DFT results

(001)-oriented polar orthorhombic HfO2 (space group Pca2_1) between short-circuited (110)-oriented molybdenum electrodes, 8 cation planes thick, bcc Mo strained to fit the film, abrupt single-domain model, polarization counted from cubic fluorite, with 1/2 O removed for each outermost cation at its top interface, polarized away from the top interface, at the interface that the polarization points toward | r²SCAN+rVV10 (remark: not checked against measurements) | N_contacts/A for O(film)–Mo(electrode) 8.9 per nm² | minimum O(film)–Mo(electrode) interatomic distance d_min 2.07 angstrom | average O(film)–Mo(electrode) contact distance 2.14 angstrom | N_contacts/A for Hf(film)–Mo(electrode) 28.0 per nm² | minimum Hf(film)–Mo(electrode) interatomic distance d_min 2.81 angstrom | average Hf(film)–Mo(electrode) contact distance 3.22 angstrom